Calculated properties

Calculations on PbSnSr6O2 [#225] with PET-OMAD-S (machine-learned potential) yield a compression modulus of 46 GPa.

Calculations on ZnSiN2 [#160] with GGA-PBE yield a volume of 11 A^3/atom.

Calculations on body-centered cubic Nb (-3% [110] uniaxial strain) with LDA yield a computed E_gap of 0.0 eV. Measurements on unstrained Nb (Im-3m) find a band gap of 0 eV (a metal, no gap).

Calculations on SnCa [#63] with PET-OMAD-S (machine-learned potential) yield a compression modulus of 38 GPa.

With r²SCAN, we obtain for Au3CsTe2 [#164] a volume of 36 A^3/atom.

Calculations on cubic GaAs with r²SCANh yield a computed E_gap of 1.5 eV. As measured, GaAs (F-43m) has a band gap of 1.43 eV (sphalerite, at Γ).

With GGA-PBE, we obtain for Al2InNAs2 [#119] ((001) in-plane biaxial strain of +2%) a computed E_gap of 0.0 eV.

With PW91, we obtain for OsSe2 [#136] an E_form of 0.0 eV per atom. Measurements on OsSe2 (Pa-3) find a formation enthalpy of -28.7 kcal/mol, or -0.415 eV/atom (298 K).